The (110) surface of ordered inverse spinel O$_{4}$SnZn$_{2}$ (P4$_{1}$22, tetragonal) (terminated by a half layer of Zn over ZnO) was studied in DFT (r2SCAN), where its E$_{SS}$ − E$_{V}$ (filled surface states) equals 0.41 eV and its direction-averaged surface stress (tensile positive) equals 0.7 N/m.
Al$_{2}$Mo$_{3}$O$_{12}$ (Pbcn, orthorhombic) was studied in r2SCAN with HSE06 band edges, where its p-type pinning level above the valence band edge equals 1.44 eV.
The (111) surface of S$_{4}$Sc$_{2}$Zn thiospinel (terminated by a half layer of Sc over Zn) was studied in DFT (r2SCAN), where its surface energy σ equals 0.84 J/m^2.
Within DFT (r2SCAN), a neutral Ti monovacancy in orthorhombic O$_{5}$TiY$_{2}$ (Pnma, orthorhombic) (Ti-rich) is found to have a Δμ$_{tot}$ of 0.0 μ_B.